Simulation summary

DFT (r2SCAN) predicts that Hf$_3$WC$_4$ (R$\bar{3}$m, rhombohedral) has a density of 13.43 g/cm³, an energy above competing phases of 67 meV/atom, a cohesive energy of 7.98 eV/atom and a states at Fermi level of 0.21 per eV per atom.